{"compound": "orthorhombic LaPd4Al", "space_group": "Cmmm, #65", "system": "neutral native lanthanum interstitial (La_i), supercell size: 36 atoms", "method": "HISS", "electronic DOS in a window of about ±0.4 eV centered on the Fermi energy [states/eV per atom]": 0.346}
{"compound": "orthorhombic Sc4Sb3Te", "space_group": "Cmmm, #65", "method": "WC", "electronic DOS in a window of about ±0.4 eV centered on the Fermi energy [states/eV per atom]": 0.364}
{"compound": "rhombohedral LiFePb2O6", "space_group": "R3, #146", "system": "neutral oxygen vacancy (V_O) (next to 1 Fe), supercell size: 40 atoms", "method": "DFT (LDA)", "electronic DOS in a window of about ±0.4 eV centered on the Fermi energy [states/eV per atom]": 0.338, "spin polarization near EF [%]": -41.61, "total spin moment per cell [μ_B]": 8.063, "largest single-site spin moment (m_max) [μ_B]": 2.582}
{"compound": "Pt7Ni2", "space_group": "P-31m", "system": "Co substituting for Ni, 1 in 6", "method": "DFT-PBEsol", "electronic DOS in a window of about ±0.4 eV centered on the Fermi energy [states/eV per atom]": 1.400, "spin polarization near EF [%]": -30.44, "total spin moment per cell [μ_B]": 10.85, "largest single-site spin moment (m_max) [μ_B]": 2.131}
{"compound": "D03 V3Al", "method": "DFT-r2SCAN", "remark": "doubtful: the average over energy may be far from the value at the Fermi level itself, and can even change the other way", "electronic DOS in a window of about ±0.4 eV centered on the Fermi energy [states/eV per atom]": 1.013}
{"compound": "monoclinic TiRu3O8", "space_group": "P2/m, #10", "system": "neutral titanium antisite on the ruthenium site (Ti_Ru) (site 2 of 2), supercell size: 48 atoms", "method": "mBEEF", "electronic DOS in a window of about ±0.4 eV centered on the Fermi energy [states/eV per atom]": 0.573}
{"compound": "monoclinic Sc3Cu2Ga9", "space_group": "C2/m, #12", "system": "zirconium substitutional on scandium (Zr_Sc) (next to 2 Cu and 10 Ga), on 1 of 6 sublattice sites", "method": "DFT-HSE06", "electronic DOS in a window of about ±0.4 eV centered on the Fermi energy [states/eV per atom]": 0.267}
{"compound": "cubic V6RhGa", "space_group": "Pm-3, #200", "system": "gold substitutional on rhodium (Au_Rh), on 1 of 4 sublattice sites", "method": "DFT-HSE06", "electronic DOS in a window of about ±0.4 eV centered on the Fermi energy [states/eV per atom]": 0.728}
{"compound": "monoclinic PdNb2Se6", "space_group": "C2/m, #12", "system": "neutral selenium vacancy (V_Se) (site 1 of 3), supercell size: 45 atoms", "method": "TM", "electronic DOS in a window of about ±0.4 eV centered on the Fermi energy [states/eV per atom]": 0.291}
{"compound": "orthorhombic WPt", "space_group": "Pmma, #51", "method": "DFT-PBEsol", "electronic DOS in a window of about ±0.4 eV centered on the Fermi energy [states/eV per atom]": 0.613}
{"compound": "monoclinic PdTeSe", "space_group": "P21/m, #11", "system": "neutral native selenium interstitial (Se_i), supercell size: 48 atoms", "method": "optB88-vdW", "electronic DOS in a window of about ±0.4 eV centered on the Fermi energy [states/eV per atom]": 0.471}
{"compound": "trigonal AgCu8In3", "space_group": "P3m1, #156", "method": "BEEF-vdW", "electronic DOS in a window of about ±0.4 eV centered on the Fermi energy [states/eV per atom]": 0.308}